C-type Y2O3, F_O-H_i associate, charge -1, spin 1/2, about C1 symmetry, nucleus: Y with 6 O at 2.25 to 2.38 Å, 3.75 Å from the atom with the most spin
functional: PBEsol on HSE06 geometries
remark: hardly checked against measurements for such a metal; the orbital term is left out, and may be large; the isotropic part lacks core polarization
isotropic part of the ⁸⁹Y hyperfine tensor: -22.6 MHz
anisotropic ⁸⁹Y hyperfine parameter b (A∥ = a + 2b): -2.46 MHz